Calculated properties

| Formula | System | Functional | Remark | Result |
|---|---|---|---|---|
| surface reaction TiBr4* + AlH2* → AlH2Br* + TiBr3* on the Al-terminated γ-TiAl(110) surface | - | harmonic transition-state theory on optB88-vdW//rev-vdW-DF2 | the same calculation in rev-vdW-DF2 missed its lab check on barriers; a bond is so stretched that an adsorbate may be little more than its pieces | log10 of the backward rate constant in s⁻¹ (300 °C, per site at unit coverages) 8.9 |
| WOI(ads) → WI(ads) + O(ads) on the W(110) surface | - | harmonic transition-state theory on optB88-vdW//rev-vdW-DF2 | the same calculation in rev-vdW-DF2 missed its lab check on barriers; a pose with a barely broken bond is lower; a lower minimum than the products' lies just after the saddle | log10 of the backward rate constant in s⁻¹ (300 °C, per site at unit coverages) 6.9 |
| H2* dissociation to 2 H* on the Rh(111) surface covered with 2.5 EtCp per nm² | 1.57 nm² cell | harmonic transition-state theory on rev-vdW-DF2 | this method missed its lab check on clean surfaces' barriers | log10 of the backward rate constant in s⁻¹ (300 °C, per site at unit coverages) 6.7; log10 of the reaction probability per collision from the gas (300 °C, if the layer doesn't block it) -1.3 |
| the reaction cyclo[CH(SiCl)CHCHCHCH]* → (Cp)* + SiCl* on Si-terminated tetragonal MoSi2(112) | - | harmonic transition-state theory on optB88-vdW//rev-vdW-DF2 | the same calculation in rev-vdW-DF2 missed its lab check on barriers; the surface itself rearranges; a lower minimum than the products' lies just after the saddle | log10 of the backward rate constant in s⁻¹ (300 °C, per site at unit coverages) 9.5 |
| dissociative splitting of P2(ads) to 2 P(ads) over Si-terminated Mo3Si (110) | - | harmonic transition-state theory on r2SCAN+rVV10//rev-vdW-DF2 | the same calculation in rev-vdW-DF2 missed its lab check on barriers | log10 of the backward rate constant in s⁻¹ (300 °C, per site at unit coverages) 7.2 |
| H atom transfer from adsorbed HCHO to the Al-terminated Al3Ta(110) surface, leaving HCO* | - | harmonic transition-state theory on r2SCAN+rVV10//rev-vdW-DF2 | the same calculation in rev-vdW-DF2 missed its lab check on barriers; a lower minimum than the products' lies just after the saddle | log10 of the backward rate constant in s⁻¹ (300 °C, per site at unit coverages) 12.1 |
| reaction Al(hfac)(CH3)2* → Al(CH3)2* + hfac* on Al-terminated θ-CuAl2(001) | hfac: hexafluoroacetylacetonate | harmonic transition-state theory on optB88-vdW//rev-vdW-DF2 | the same calculation in rev-vdW-DF2 missed its lab check on barriers; the surface itself rearranges | log10 of the backward rate constant in s⁻¹ (300 °C, per site at unit coverages) 8.6 |
| the reaction SiHBr2* → SiHBr* + Br* on Si-terminated TaSi2(10-12) | - | harmonic transition-state theory on rev-vdW-DF2 | this method missed its lab check on barriers; the surface itself rearranges; no saddle was found on the path | log10 of the backward rate constant in s⁻¹ (300 °C, per site at unit coverages) 6.3 |
| CH3CHCH2(ads) → CH3CCH2(ads) + H(ads) on the Cu(111) surface | - | harmonic transition-state theory on RPBE//rev-vdW-DF2 | - | log10 of the backward rate constant in s⁻¹ (300 °C, per site at unit coverages) 9.6; log10 of the reaction probability per collision from the gas (300 °C) -18.2 |
| splitting of SiH3OH* into co-products SiH3* and OH* on the (10-15) face of ruthenium | - | harmonic transition-state theory on rev-vdW-DF2 | this method missed its lab check on barriers; it probably has a faster way to split; only an estimate, as no saddle converged; a reactant or product has no intact minimum | log10 of the backward rate constant in s⁻¹ (300 °C, per site at unit coverages) 2.8 |
| HF(ads) → F(ads) + H(ads) on Ir(111) with 13.6 F atoms per nm² preadsorbed | 1.03 nm² cell | harmonic transition-state theory on rev-vdW-DF2 | this method missed its lab check on clean surfaces' barriers; only an estimate, as no saddle converged; may be too fast, as any rise to the separated fragments isn't counted; a reactant or product has no intact minimum | log10 of the backward rate constant in s⁻¹ (300 °C, per site at unit coverages) 4.2 |
| CH2CH dissociation into CH2 and CH on the Si-terminated (011) surface of PtSi (lattice axes b < a < c) | - | harmonic transition-state theory on r2SCAN+rVV10//rev-vdW-DF2 | the same calculation in rev-vdW-DF2 missed its lab check on barriers; the surface itself rearranges | log10 of the backward rate constant in s⁻¹ (300 °C, per site at unit coverages) 4.9 |
| dissociation of adsorbed SiI3CH3 into SiI2CH3* and I* on Si-terminated C54 TiSi2(111) | - | harmonic transition-state theory on RPBE//rev-vdW-DF2 | - | log10 of the backward rate constant in s⁻¹ (300 °C, per site at unit coverages) 2.4; log10 of the reaction probability per collision from the gas (300 °C) -11.8 |
| the reaction BH2F* → BHF* + H* on Mo(110) | - | harmonic transition-state theory on optB88-vdW//rev-vdW-DF2 | the same calculation in rev-vdW-DF2 missed its lab check on barriers | log10 of the backward rate constant in s⁻¹ (300 °C, per site at unit coverages) 9.4; log10 of the reaction probability per collision from the gas (300 °C) 0.0 |
| surface step RuO3(ads) → RuO2(ads) + O(ads) on CsCl-structured RuSi(110) with mixed Ru/Si termination | - | harmonic transition-state theory on RPBE//rev-vdW-DF2 | the surface itself rearranges; only an estimate, as no saddle converged; a reactant or product has no intact minimum | log10 of the backward rate constant in s⁻¹ (300 °C, per site at unit coverages) 5.6 |
| elementary step C2* → 2C* on NiSi(111) terminated by both Ni and Si | - | harmonic transition-state theory on r2SCAN+rVV10//rev-vdW-DF2 | the same calculation in rev-vdW-DF2 missed its lab check on barriers; the surface itself rearranges | log10 of the backward rate constant in s⁻¹ (300 °C, per site at unit coverages) -4.7 |
| the reaction Ir(CH2CHCH2)2* → Ir(CH2CHCH2)* + CH2CHCH2* on Al/Ir-terminated IrAl(110) | - | harmonic transition-state theory on optB88-vdW//rev-vdW-DF2 | the same calculation in rev-vdW-DF2 missed its lab check on barriers; no saddle, and the path may rise further | log10 of the backward rate constant in s⁻¹ (300 °C, per site at unit coverages) 6.0 |
| the reaction Mo(NH2)(OH)* → Mo(H2O)(NH)* on Mo/N-terminated β-Mo2N(001) | - | harmonic transition-state theory on rev-vdW-DF2 | this method missed its lab check on barriers | log10 of the backward rate constant in s⁻¹ (300 °C) 8.5 |
| the reaction AlHI2* → AlI2* + H* on Al/Co-terminated CoAl(110) | - | harmonic transition-state theory on optB88-vdW//rev-vdW-DF2 | the same calculation in rev-vdW-DF2 missed its lab check on barriers; a bond is so stretched that an adsorbate may be little more than its pieces; only an estimate, as no saddle converged | log10 of the backward rate constant in s⁻¹ (300 °C, per site at unit coverages) 6.0 |
| H2O* + Cl* -> HCl* + OH* step on the Si-terminated tetragonal WSi2(112) slab | - | harmonic transition-state theory on optB88-vdW//rev-vdW-DF2 | the same calculation in rev-vdW-DF2 missed its lab check on barriers | log10 of the backward rate constant in s⁻¹ (300 °C, per site at unit coverages) 11.6 |
| reaction HMe-amd* → Me-amd* + H* on Al/Rh-terminated RhAl(110) | HMe-amd: N,N'-dimethylacetamidine, Me-amd: N,N'-dimethylacetamidinate | harmonic transition-state theory on RPBE//rev-vdW-DF2 | - | log10 of the backward rate constant in s⁻¹ (300 °C, per site at unit coverages) 3.3; log10 of the reaction probability per collision from the gas (300 °C) -9.6 |
| the reaction RhF* → Rh* + F* on Si-terminated MnP-type RhSi(011) (axes b < a < c) | - | harmonic transition-state theory on optB88-vdW//rev-vdW-DF2 | the same calculation in rev-vdW-DF2 missed its lab check on barriers | log10 of the backward rate constant in s⁻¹ (300 °C, per site at unit coverages) 3.6 |
| H atom transfer from adsorbed SiH3Br to the Si-terminated NbSi2(10-12) surface, leaving SiH2Br* | - | harmonic transition-state theory on optB88-vdW//rev-vdW-DF2 | the same calculation in rev-vdW-DF2 missed its lab check on barriers; it probably has a faster way to split | log10 of the backward rate constant in s⁻¹ (300 °C, per site at unit coverages) 8.9; log10 of the reaction probability per collision from the gas (300 °C) 0.0 |
| dissociative splitting of Cl2(ads) to 2 Cl(ads) over Si-terminated CoSi2 (111) | - | harmonic transition-state theory on optB88-vdW//rev-vdW-DF2 | the same calculation in rev-vdW-DF2 missed its lab check on barriers; no saddle, as the path falls straight to the products; a reactant or product has no intact minimum | log10 of the backward rate constant in s⁻¹ (300 °C, per site at unit coverages) -13.8 |
| the reaction SiH3* → SiH2* + H* on Ni(111) | - | harmonic transition-state theory on RPBE//rev-vdW-DF2 | - | log10 of the backward rate constant in s⁻¹ (300 °C, per site at unit coverages) 10.8 |
| SiIN(C(CH3)(NCH3))(CH3)* → Me-amd* + SiI* on Si-terminated IrSi(011) (b < a < c) | Me-amd: N,N'-dimethylacetamidinate | harmonic transition-state theory on RPBE//rev-vdW-DF2 | an adsorbate has partly split | log10 of the backward rate constant in s⁻¹ (300 °C, per site at unit coverages) 7.6 |
| CH3CH2CH2CH3(ads) → CH3CH2CH2CH2(ads) + H(ads) on the Pt(111) surface | - | harmonic transition-state theory on RPBE//rev-vdW-DF2 | - | log10 of the backward rate constant in s⁻¹ (300 °C, per site at unit coverages) 6.5; log10 of the reaction probability per collision from the gas (300 °C) -13.5 |
| dissociation of I from adsorbed SiI2OC(CH3)(CHC(CH3)(O)), leaving SiIOC(CH3)(CHC(CH3)(O))* with I* also adsorbed, on the Co/Si-terminated (100) facet of CoSi | - | harmonic transition-state theory on rev-vdW-DF2 | this method missed its lab check on barriers; close to its periodic image, so may depend on the cell's size; only an estimate, as no saddle converged | log10 of the backward rate constant in s⁻¹ (300 °C, per site at unit coverages) 8.1 |